Simulation summary

r²SCAN run on YScPd2 (P4/mmm) finished: reflectance at a wavelength of 450 nm = 29 %, reflectance at a wavelength of 550 nm = 42 %, reflectance at a wavelength of 633 nm = 59 %, reflectance at a wavelength of 650 nm = 61 %
r²SCAN run on CaY3Ag4 (P4/mmm) finished: reflectance at a wavelength of 450 nm = 37 %, reflectance at a wavelength of 550 nm = 38 %, reflectance at a wavelength of 633 nm = 49 %, reflectance at a wavelength of 650 nm = 56 %
r²SCAN run on Y4MgRh5 (P4/mmm) finished: reflectance at a wavelength of 450 nm = 33 %, reflectance at a wavelength of 550 nm = 50 %, reflectance at a wavelength of 633 nm = 56 %, reflectance at a wavelength of 650 nm = 57 %
r²SCAN run on NiIrGe2 (Pmc2_1) finished: reflectance at a wavelength of 450 nm = 48 %, reflectance at a wavelength of 550 nm = 48 %, reflectance at a wavelength of 633 nm = 52 %, reflectance at a wavelength of 650 nm = 52 %
r²SCAN run on Zr2Au6In (C2/m) finished: reflectance at a wavelength of 450 nm = 52 %, reflectance at a wavelength of 550 nm = 55 %, reflectance at a wavelength of 633 nm = 53 %, reflectance at a wavelength of 650 nm = 54 %
r²SCAN run on MgCoRh2 (P4/mmm) finished: reflectance at a wavelength of 450 nm = 64 %, reflectance at a wavelength of 550 nm = 63 %, reflectance at a wavelength of 633 nm = 63 %, reflectance at a wavelength of 650 nm = 64 %
r²SCAN run on ScRuGa2 (P2_1/m) finished: reflectance at a wavelength of 450 nm = 48 %, reflectance at a wavelength of 550 nm = 51 %, reflectance at a wavelength of 633 nm = 54 %, reflectance at a wavelength of 650 nm = 55 %
r²SCAN run on Sr2Pt4Zn3Ga (P-4m2) finished: reflectance at a wavelength of 450 nm = 52 %, reflectance at a wavelength of 550 nm = 64 %, reflectance at a wavelength of 633 nm = 64 %, reflectance at a wavelength of 650 nm = 64 %
r²SCAN run on Ca3Ni4Ge2 (C2/m) finished: reflectance at a wavelength of 450 nm = 50 %, reflectance at a wavelength of 550 nm = 47 %, reflectance at a wavelength of 633 nm = 53 %, reflectance at a wavelength of 650 nm = 55 %
r2SCAN+rVV10 run on BaAu2Bi2 (P2_1/m) finished: reflectance at a wavelength of 450 nm = 51 %, reflectance at a wavelength of 550 nm = 47 %, reflectance at a wavelength of 633 nm = 49 %, reflectance at a wavelength of 650 nm = 50 %
r²SCAN run on Sc3RuGa3Ge2 (P-62m) finished: reflectance at a wavelength of 450 nm = 54 %, reflectance at a wavelength of 550 nm = 48 %, reflectance at a wavelength of 633 nm = 49 %, reflectance at a wavelength of 650 nm = 50 %
r²SCAN run on BaMg4Ag2 (R-3m) finished: reflectance at a wavelength of 450 nm = 75 %, reflectance at a wavelength of 550 nm = 76 %, reflectance at a wavelength of 633 nm = 72 %, reflectance at a wavelength of 650 nm = 70 %
r²SCAN run on Ta4Cu3 (P6/mmm) finished: reflectance at a wavelength of 450 nm = 59 %, reflectance at a wavelength of 550 nm = 53 %, reflectance at a wavelength of 633 nm = 53 %, reflectance at a wavelength of 650 nm = 54 %
r²SCAN run on CaMg4Si2 (P42/mnm) finished: reflectance at a wavelength of 450 nm = 56 %, reflectance at a wavelength of 550 nm = 59 %, reflectance at a wavelength of 633 nm = 56 %, reflectance at a wavelength of 650 nm = 55 %
r²SCAN run on Ti6TaRh5 (Immm) finished: reflectance at a wavelength of 450 nm = 48 %, reflectance at a wavelength of 550 nm = 62 %, reflectance at a wavelength of 633 nm = 65 %, reflectance at a wavelength of 650 nm = 65 %
r2SCAN+rVV10 run on Sr3Ni2Sb4 (C2/m) finished: reflectance at a wavelength of 450 nm = 38 %, reflectance at a wavelength of 550 nm = 43 %, reflectance at a wavelength of 633 nm = 45 %, reflectance at a wavelength of 650 nm = 45 %